Calculated properties

interstitial molecular O₂ in low-density amorphous InGaZnO₄ (ρ = 5.24 g/cm³), mean over sites beside voids / DD-PBE0 (remark: a learned potential made the glass; not checked against measurements, and a related check on crystals missed) / effective correlation energy U: -0.06 eV
MeSO3H adsorbed on amorphous SiO2 with 4.1 F per nm², coverage 0.69 per nm², intact / r2SCAN+rVV10 (remark: one small patch, and a learned potential made the glass; the surface is metastable, as it has a lower form) / minimum H···O distance of the O–H···O hydrogen bonds donated by the adsorbate: 1.84 Å / largest adsorption-induced change in O-H bond length: 0.014 Å / largest adsorption-induced change in S-O bond length: -0.012 Å